Computed values

At the PET-OMat-S (machine-learned potential) level, Sn$_3$PbS$_3$Se (Pmmm) (remark: doubtful: the cell and its end members may not have kept one structure) shows an enthalpy of mixing ΔH$_{mix}$ from the Pmmm end members Pb$_4$S$_3$Se and Sn$_4$S$_3$Se of 0.471 meV/atom.